DFT results

4H-silicon carbide, germanium atom occupying a silicon lattice site next to an oxygen atom occupying a carbon lattice site, 4H phase, +2 charge state, C_3v configuration by RPBE at r2SCAN's lattice -> interatomic distance d_O–Si from the defect O, averaged over 3 adjacent Si atoms 1.945 Å